Calculated properties

1. Si(110), with one H on each top Si atom, etch step (*Si)(*SiH)2SiCl + HCl(g) → (*SiH)2SiCl2 + *SiH (HCl breaking the Si-Si back bond), 1.25 nm² cell: transition-state theory on RPBE//r2SCAN+rVV10 (remark: r2SCAN+rVV10 missed its lab check on barriers) log10 of the rate of crossing the barrier in s⁻¹ (from the gas at 1 Torr, per free site, 25 °C) -37.7, log10 of the rate of crossing the barrier in s⁻¹ (from the gas at 1 Torr, per free site, 250 °C) -19.9, log10 of the rate of crossing the barrier in s⁻¹ (from the gas at 1 Torr, per free site, 600 °C) -10.4
2. α-cristobalite SiO2(101) with 4.9 single silanols per nm², reaction O-SiMe3* + H → O-SiMe2* + CH4 (ligand's removal by a hydrogen atom; following O-H* + SiMe3(NMe2) → O-SiMe3* + HNMe2; the grafted Si is bonded to one O of the surface), 1.63 nm² cell: transition-state theory on RPBE//r2SCAN+rVV10 (remark: not checked against measurements; a lower path may exist) log10 of the rate of crossing the barrier in s⁻¹ (from the gas at 1 Torr, per free site, 100 °C) -8.4, log10 of the rate of crossing the barrier in s⁻¹ (from the gas at 1 Torr, per free site, 200 °C) -5.6, log10 of the rate of crossing the barrier in s⁻¹ (from the gas at 1 Torr, per free site, 300 °C) -3.9, log10 of the rate of crossing the barrier in s⁻¹ (from the gas at 1 Torr, per free site, 400 °C) -2.6